First-principles data

formula, functional, remark, result
CaO (001)/Zn (0001) interface, r2SCAN+rVV10, -, separation between the metal and substrate slabs 2.83 Å
F-43m GaAs (110)/R-3m CuGaO2 (01-12) junction, r2SCAN+rVV10 with HSE06 band edges, -, valence-band edge of GaAs above that of CuGaO2 0.858 eV; conduction-band edge of GaAs above that of CuGaO2 -0.277 eV
Pm-3m MgAu (110)/Fm-3m Al (110), r2SCAN+rVV10, -, work of interfacial separation 1.76 J/m²; shortest nearest-neighbor distance across the interface 2.53 Å; contact potential difference -0.0274 eV
P-3m1 Mg3Nb6O11 (11-20)/P2_1/m HfSe3 (001) junction, r2SCAN+rVV10 with HSE06 band edges, -, valence-band edge of Mg3Nb6O11 above that of HfSe3 -0.0785 eV; conduction-band edge of Mg3Nb6O11 above that of HfSe3 0.276 eV
Pa-3 RuS2 (100)/F-43m CuBr (100), r2SCAN+rVV10, -, work of interfacial separation 0.973 J/m²; shortest nearest-neighbor distance across the interface 2.20 Å; interface dipole potential 0.427 eV
Fm-3m Pt(100) on P21/c TaON(111), r2SCAN+rVV10, this method failed a lab check: work of separation, work of interfacial separation 2.09 J/m²
"BaxCa1−xHfO3 (x = 0.5)/SrSnO3 interface, strained to SrZrO3 (001)", a dielectric-dependent hybrid + spin-orbit coupling, this method failed a lab check: barrier for electrons, conduction-band edge of SrSnO3 above that of Ba0.5Ca0.5HfO3 -2.15 eV
Fm-3m SrSe(100) on Imma Zn2SnO4(001) [spinel (100)], r2SCAN+rVV10, -, work of interfacial separation 1.17 J/m²; shortest nearest-neighbor distance across the interface 2.39 Å; interface dipole potential -0.0260 eV
Fm-3m YH2(111) on P-3m1 PtS2(0001), r2SCAN+rVV10, this method failed a lab check: work of separation, work of interfacial separation 1.87 J/m²
GaS on ZrNI, HSE06 with r2SCAN's spin-orbit shift, -, theoretical band gap Eg of ZrNI 1.17 eV; theoretical band gap Eg of GaS 3.30 eV
Pna21 MgGeN2(010) on I-4 Cu2ZnSnS4(100), r2SCAN+rVV10 with HSE06 band edges, -, valence-band edge of MgGeN2 above that of Cu2ZnSnS4 -1.74 eV; conduction-band edge of MgGeN2 above that of Cu2ZnSnS4 1.09 eV
Pca2_1 ZrO2 (110)/Pm-3m K3AuO (110) junction, r2SCAN+rVV10 with HSE06 band edges, -, valence-band edge of ZrO2 above that of K3AuO -0.713 eV; conduction-band edge of ZrO2 above that of K3AuO 3.38 eV
HfN/GaSb (110) contact, r²SCAN, -, interface energy 1.13 J/m²
I4/mmm Sr2TiO4 (001) contacted by P6_322 Ni3N (0001), r2SCAN+rVV10 with HSE06 band edges, this method failed a lab check: a barrier's change between two metals on one substrate, n-SBH 0.405 eV; p-SBH 3.13 eV
Im-3m W (110)/Fd-3m TiW (110) [bcc (110)], r2SCAN+rVV10, -, work of interfacial separation 6.94 J/m²; shortest nearest-neighbor distance across the interface 2.72 Å; contact potential difference 0.313 eV
"P2_1/m Ir4Si5 (001)/I-42m Cu2CdSiTe4 (103), lattice match 2", r2SCAN+rVV10, this method failed a lab check: work of separation, work of interfacial separation 1.44 J/m²
P2_1/c BaO2H2 (001)/I-42d CuGaSe2 (101) junction, r2SCAN+rVV10 with HSE06 band edges, -, valence-band edge of BaO2H2 above that of CuGaSe2 -1.89 eV; conduction-band edge of BaO2H2 above that of CuGaSe2 3.22 eV
Fm-3m Au(111) on Ama2 Sr2GeSe4(100), r2SCAN+rVV10, this method failed a lab check: work of separation, work of interfacial separation 0.611 J/m²
Fm-3m Co (100)/P4/mmm CoPt (001), r2SCAN+rVV10, -, work of interfacial separation 4.75 J/m²; shortest nearest-neighbor distance across the interface 2.31 Å; contact potential difference 0.147 eV
Fm-3m PbSe (110)/Pnnm InS (010), r2SCAN+rVV10, -, work of interfacial separation 0.714 J/m²; shortest nearest-neighbor distance across the interface 2.77 Å; interface dipole potential -1.27 eV
"R-3m RbHoSe2 (10-11)/Fd-3m Si (100), lattice match 2", r2SCAN+rVV10, -, work of interfacial separation 0.898 J/m²; shortest nearest-neighbor distance across the interface 2.36 Å; interface dipole potential -1.97 eV
P4_2/ncm AuI (001)/R-3m GeSb2Te4 (0001), r2SCAN+rVV10, -, work of interfacial separation 0.211 J/m²; shortest nearest-neighbor distance across the interface 3.76 Å; interface dipole potential -0.0718 eV
I4_1/amd Mo2N (001)/I-4 ZnIn2Te4 (100), r2SCAN+rVV10, this method failed a lab check: work of separation, work of interfacial separation 1.59 J/m²
P6/mmm ScB2 (10-11)/Fm-3m LaMg3 (111), r2SCAN+rVV10, -, work of interfacial separation 2.45 J/m²; shortest nearest-neighbor distance across the interface 2.35 Å; contact potential difference 0.0854 eV
I-42m Cu2CdSiTe4 (110)/F-43m BAs (110), r2SCAN+rVV10, -, work of interfacial separation 0.763 J/m²; shortest nearest-neighbor distance across the interface 2.13 Å; interface dipole potential -0.0883 eV
Pm-3m ErMg (111)/Fm-3m Au (111), r2SCAN+rVV10, -, shortest nearest-neighbor distance across the interface 2.55 Å
Ru2Si/SiGe (110) contact, r2SCAN with HSE06 band edges, -, n-SBH 0.855 eV; p-SBH 0.179 eV
Fm-3m Cu(111) on R-3m TlErS2(0001), r2SCAN+rVV10 with HSE06 band edges, this method failed a lab check: a barrier's change between two metals on one substrate; 4f levels left out, n-SBH 1.16 eV; p-SBH 0.648 eV
I-42d AgInSe2 (110) contacted by Fm-3m Ag (100), r2SCAN+rVV10 with HSE06 band edges, this method failed a lab check: a barrier's change between two metals on one substrate, n-SBH -0.195 eV; p-SBH 1.08 eV
phosphorene on ZrS3, r2SCAN+rVV10 with HSE06 band edges, -, conduction-band edge of phosphorene above that of ZrS3 0.811 eV
R-3m Sr3P2O8 (0001)/P6_3/mmc InSe (0001), r2SCAN+rVV10, -, work of interfacial separation 0.267 J/m²; shortest nearest-neighbor distance across the interface 3.22 Å; interface dipole potential -0.299 eV
1L-PtSeTe/1L-PtSTe, r2SCAN+rVV10 with HSE06 band edges, -, conduction-band edge of PtSeTe above that of PtSTe 0.0505 eV